Computed values

When the (110) surface of Zr5TaZn4 [P4/mmm] (9.4 Å film) is calculated with r²SCAN+D3(BJ), the γ_surf is 2.14 J/m2.